Simulation summary

Compound & Case & Method & Remark & Result \\
\hline
Pt(111)-(2×2)-O (θ = 1/4, fcc sites) & Ru atom (in C5H5Ru; bonded to 5 C, and to O and 2 Pt of the surface) of the adsorbed product of the step RuCp2 → Ru(C5H5)* + C5H5*, coverage = 0.94/nm2 & RPBE ΔSCF on r2SCAN+rVV10 geometries & its lab check passed, but had no case like this; the program warned about the relaxation's electronic state; its calibration, in a metal, may not carry over; the product may have lower forms; less sure for a transition metal in a compound & core-level Ru 3d5/2 binding energy (from the Fermi level, calibrated to one measured line) 280.20 eV \\
Ru(0001) (clean surface) & surface Ru atom (bonded to H and 9 Ru, and to C of the adsorbate; level with the adsorbate-free surface's top heavy atom; one of 2 alike) beside intact adsorbed Hf(MeCp)2Me(OMe), coverage = 0.63/nm2 & PBEsol ΔSCF on r2SCAN+rVV10 geometries & its lab check passed, but had no case like this; partly dissociated, with a bond stretched by over 18%; at best metastable, as a reacted form is lower & core-level Ru 3d5/2 binding energy (from the Fermi level, calibrated to one measured line) 279.73 eV; core-level Ru 3d5/2 binding-energy shift (relative to the substrate's own line) -0.27 eV \\
TiN(111) with a full NH adlayer extending the nitrogen sublattice & Ru atom (bonded to 4 O) of intact adsorbed RuO4, coverage = 1.08/nm2 & r2SCAN ΔSCF on r2SCAN+rVV10 geometries & its lab check passed, but had no case like this; an idealized termination; its calibration, in a metal, may not carry over; a bond of the surface opens; less sure for a transition metal in a compound & core-level Ru 3d5/2 binding energy (from the Fermi level, calibrated to one measured line) 282.82 eV \\
Ir(111) (clean surface) & Ru atom (in C7H9Ru; bonded to 5 C, and to 4 Ir of the surface) of the adsorbed product of the step Ru(EtCp)2 → Ru(EtCp)* + EtCp*, coverage = 0.98/nm2 & RPBE ΔSCF on r2SCAN+rVV10 geometries & its lab check passed, but had no case like this; its calibration, in a metal, may not carry over; the product may have lower forms; less sure for a transition metal in a compound & core-level Ru 3d5/2 binding energy (from the Fermi level, calibrated to one measured line) 279.67 eV \\
amorphous Al2O3 with 7.2 OH per nm² & Ru atom (in a molecule with no bond to the surface; bonded to 10 C) of intact adsorbed RuCp2, coverage 0.90 per nm² & r2SCAN ΔSCF on r2SCAN+rVV10 geometries & its lab check passed, but had no case like this; one small patch, and a learned potential made the glass; the surface is metastable, as it has a lower form; its calibration, in a metal, may not carry over; less sure for a transition metal in a compound & core-level Ru 3d5/2 binding energy (from the vacuum level of the adsorbate-free surface, calibrated to one measured line) 285.25 eV \\
RuAl(110) (clean surface) & surface Ru atom (bonded to 6 Al and 4 Ru, and to N of the adsorbate; 0.1 Å above the adsorbate-free surface's top heavy atom) beside intact adsorbed EtNH2, coverage = 1.00/nm2 & RPBE ΔSCF on r2SCAN+rVV10 geometries & its lab check passed, but had no case like this; its calibration, in a metal, may not carry over & core-level Ru 3d5/2 binding energy (from the Fermi level, calibrated to one measured line) 278.89 eV \\
chlorinated rutile TiO2(110), with 2.6 terminal Cl and 2.6 bridging Cl per nm² & Ru atom (bonded to 4 O) of intact adsorbed RuO4, coverage = 0.87/nm2 & r2SCAN ΔSCF on r2SCAN+rVV10 geometries & its lab check passed, but had no case like this; its calibration, in a metal, may not carry over; less sure, as electrons probably drifted into a level that the hole pulls down; functionals disagree widely; less sure for a transition metal in a compound & core-level Ru 3d5/2 binding energy (from the vacuum level of the adsorbate-free surface, calibrated to one measured line) 293.49 eV \\
bare Co(0001) & Ru atom (bonded to 7 C, and to Co of the surface) of intact adsorbed tricarbonyl(1,3-cyclohexadiene)ruthenium, coverage 1.19 per nm² & RPBE ΔSCF on r2SCAN+rVV10 geometries & its lab check passed, but had no case like this; its calibration, in a metal, may not carry over; less sure for a transition metal in a compound & core-level Ru 3d5/2 binding energy (from the Fermi level, calibrated to one measured line) 280.45 eV \\